Y3Sc4N7 (space group R-3m, no. 166), neutral V_Sc (site 2 of 2), supercell of 42 atoms by HSE (remark: doubtful: the moment doesn't fit the electron count, so bands are partly filled on this k-mesh) => theoretical largest gap near EF 0.809 eV, theoretical gap between the highest occupied and lowest unoccupied levels 0.000 eV, total magnetic moment per cell 2.5 μB, maximum spin magnetic moment on a single atom 0.348 μB
Zr3S2Se4 (space group P3m1, no. 156) by HSE06+D3(BJ) => theoretical largest gap near EF 1.011 eV, theoretical gap between the highest occupied and lowest unoccupied levels 1.011 eV
3R-CuInO2, Al_In, 1 in every 7 substituted by mTASK => theoretical largest gap near EF 1.313 eV, theoretical gap between the highest occupied and lowest unoccupied levels 1.313 eV
BaAlSnH (space group P3m1, no. 156) by mBJ => theoretical largest gap near EF 0.941 eV, theoretical gap between the highest occupied and lowest unoccupied levels 0.941 eV